First-principles data

HfMoN2 (P-3m1) was studied in PET-OMat-S (machine-learned potential) (remark: without LO-TO splitting), where its highest optical phonon frequency at Γ equals 508 1/cm.

Within PBE+D3, MgGeSn2N4 (C2) (shear strain of +4.5% between the [001] and [010] directions) (remark: doubtful: the cell isn't fully relaxed) is found to have a harmonic mean of the directional hole effective masses of 0.815 m_0, a strain energy Es of 3.405 meV per atom and a tangential stress of 1.588 GPa.